Hg3VS2F6 in C2/m, monoclinic, evaluated at temperature T = 300 K by r2SCAN+U+rVV10 => phononic part of the thermal conductivity for heat flow along the crystallographic a axis 0.98 W m-1 K-1, b-axis lattice thermal conductivity 1.4 W m-1 K-1, lattice thermal conductivity κl in the c direction 0.81 W m-1 K-1